DFT results

Within r2SCAN+rVV10, a tetragonal Sr4As2O(001)/hexagonal WSe2(0001) junction is found to have a work of interfacial separation of 0.445 J m⁻², a shortest distance across the interface of 3.19 Å and an interfacial dipole energy of -0.677 eV.
a tetragonal SrHBr(001)/trigonal Se(10-10) junction was studied in r2SCAN+rVV10, where its work of interfacial separation equals 0.220 J m⁻², its shortest distance across the interface equals 3.47 Å and its interfacial dipole energy equals 0.206 eV.
Within r2SCAN+rVV10, P63mc ZnO(0001)B on F-43m BP(111)A, fit 2 is found to have a work of interfacial separation of 3.61 J m⁻², a shortest distance across the interface of 1.50 Å and an interfacial dipole energy of -0.633 eV.
Within r2SCAN+rVV10, a cubic InAs(110)/hexagonal BaAgSb(10-10) junction is found to have a work of interfacial separation of 0.490 J m⁻², a shortest distance across the interface of 2.48 Å and an interfacial dipole energy of 0.641 eV.
a tetragonal YSi2(001)/monoclinic TaAs2(20-1) junction, coincidence cell 2 was studied in r2SCAN+rVV10, where its work of interfacial separation equals 1.65 J m⁻², its shortest distance across the interface equals 2.33 Å and its ΔΦ (YSi2 relative to TaAs2) equals -0.541 eV.
Within r2SCAN+rVV10, an antifluorite Rh2P(100)/orthorhombic Sb2Se3(100) junction (remark: this method failed a lab check: work of separation) is found to have a work of interfacial separation of 2.82 J m⁻².
Pnma PdSi(101) on C2/m Zn2V2O7(111) was studied in r2SCAN+rVV10 (remark: this method failed a lab check: work of separation), where its work of interfacial separation equals 0.894 J m⁻².
Within r2SCAN+rVV10, a tetragonal Zr3Si(110)/hexagonal Mg(0001) junction is found to have a work of interfacial separation of 2.19 J m⁻², a shortest distance across the interface of 3.01 Å and a ΔΦ (Zr3Si relative to Mg) of -0.121 eV.
Within r2SCAN+rVV10, a L12 NbIr3(100)/cubic TaN(100) junction is found to have a work of interfacial separation of 4.33 J m⁻², a shortest distance across the interface of 2.40 Å and a ΔΦ (NbIr3 relative to TaN) of 1.95 eV.
Within r2SCAN+rVV10, a hexagonal MoN(10-10)/cubic ZnGa2O4(100) junction (remark: this method failed a lab check: work of separation) is found to have a work of interfacial separation of 2.58 J m⁻².
Within r2SCAN+rVV10, a cubic CaTe(100)/cubic Xe(100) junction is found to have a work of interfacial separation of 0.210 J m⁻², a shortest distance across the interface of 3.59 Å and an interfacial dipole energy of 0.702 eV.
I4/mmm Ba2ZrO4(001) on Fm-3m NaBr(100) was studied in r2SCAN+rVV10, where its work of interfacial separation equals 0.689 J m⁻², its shortest distance across the interface equals 2.49 Å and its interfacial dipole energy equals -2.03 eV.
P63/mmc Er(10-11) on F-43m BN(110) was studied in r2SCAN+rVV10 (remark: this method failed a lab check: work of separation), where its work of interfacial separation equals 2.23 J m⁻².
Within r2SCAN+rVV10, a sulvanite-type Cu3VSe4(110)/cubic Si(100) junction, coincidence cell 3 is found to have a work of interfacial separation of 1.09 J m⁻², a shortest distance across the interface of 2.21 Å and an interfacial dipole energy of -0.838 eV.
a cubic LaMg(100)/bcc Cs(100) junction was studied in r2SCAN+rVV10, where its work of interfacial separation equals 0.478 J m⁻², its shortest distance across the interface equals 3.82 Å and its ΔΦ (LaMg relative to Cs) equals 1.44 eV.
Within r2SCAN+rVV10, a rutile RuO2(110)/orthorhombic CaSc2O4(001) junction (remark: this method failed a lab check: work of separation) is found to have a work of interfacial separation of 0.980 J m⁻².
a tetragonal Fe2B(211)/TiSi2(010) (Fddd) junction was studied in r2SCAN+rVV10, where its work of interfacial separation equals 3.45 J m⁻², its shortest distance across the interface equals 2.04 Å and its ΔΦ (Fe2B relative to TiSi2) equals 0.350 eV.
Within r2SCAN+rVV10, Pmc21 ScAlN2(100) [wurtzite (11-20)] on P-3m1 SrMg2Sb2(10-11) is found to have a work of interfacial separation of 1.03 J m⁻², a shortest distance across the interface of 2.06 Å and an interfacial dipole energy of -0.718 eV.
a β-BeO2H2(001)/cubic GaSb(110) junction was studied in r2SCAN+rVV10, where its work of interfacial separation equals 0.541 J m⁻², its shortest distance across the interface equals 1.98 Å and its interfacial dipole energy equals -1.51 eV.
a bcc Na(110)/hexagonal Ti(10-11) junction, coincidence cell 2 was studied in r2SCAN+rVV10, where its work of interfacial separation equals 1.40 J m⁻², its shortest distance across the interface equals 3.08 Å and its ΔΦ (Na relative to Ti) equals -1.10 eV.
Within r2SCAN+rVV10, a CsCl-type TmTl(110)/cubic CoSi2(110) junction is found to have a work of interfacial separation of 3.06 J m⁻², a shortest distance across the interface of 2.82 Å and a ΔΦ (TmTl relative to CoSi2) of -1.18 eV.
a tetragonal V5Si3(100)/cubic TiW(100) [bcc (100)] junction was studied in r2SCAN+rVV10, where its work of interfacial separation equals 5.59 J m⁻², its shortest distance across the interface equals 2.56 Å and its ΔΦ (V5Si3 relative to TiW) equals 0.0204 eV.
a tetragonal Pr2O2Te(103)/rhombohedral RbLuSe2(10-14) junction was studied in r2SCAN+rVV10, where its work of interfacial separation equals 1.27 J m⁻², its shortest distance across the interface equals 2.13 Å and its interfacial dipole energy equals 0.223 eV.
Within r2SCAN+rVV10, a C15 ZrW2(110)/tetragonal CuAlS2(110) junction (remark: this method failed a lab check: work of separation) is found to have a work of interfacial separation of 2.75 J m⁻².